Calculated properties

Formula; Symmetry; Theory; Result
BaNb2F11; Ibam; r2SCAN; "magnetisation 0.049 T; spin polarisation at Fermi level 100 %"
tetragonal Sc4NaF12; I4/mmm, No. 139; r2SCAN; magnetic moment 0.06 μB per atom
triclinic C7H2BrF4NO; P-1, No. 2; r2SCAN+rVV10 shifted to the HSE06 gap; "refractive index at 589 nm (at 42° from a) 1.49; refractive index at 589 nm (at 27° from b) 1.87; refractive index at 589 nm (at 26° from c) 2.36"
orthorhombic Al2NiYb; Cmcm, No. 63; r2SCAN; "field gradient Vzz (Ni) -1.73 ×10²¹ V/m²; field gradient's asymmetry (Ni) 0.39; quadrupole coupling size (Ni) 6.77 MHz; highest NQR line (Ni) 3.47 MHz; field gradient Vzz (Al) 2.24 ×10²¹ V/m²; field gradient's asymmetry (Al) 0.19"